DFT results

Compound; Case; Functional; Isotropic average of the lattice thermal conductivity κl at 600 K from MLP-based BTE calculations [W/m-K]; Highest principal lattice thermal conductivity at 600 K from the Peierls–Boltzmann equation with a machine-learned force field [W/m-K]; Lattice contribution to the thermal conductivity at 600 K, minimized over direction (Boltzmann equation, ML interatomic potential) [W/m-K]; Lattice thermal conductivity anisotropy ratio κ_max/κ_min at 600 K (BTE, machine-learned potential); Mean lattice contribution to the thermal conductivity at 600 K with all elements monoisotopic (Boltzmann equation, machine-learnt potential) [W/m-K]; MLIP-BTE average phonon linewidth normalized by frequency at 600 K [%]
zircon-type yttrium orthovanadate; temperature: 600; Boltzmann equation in PET-MAD, on a structure that the potential relaxed and DFT didn't; 4.66; 6.50; 3.74; 1.74; 4.66; 3.9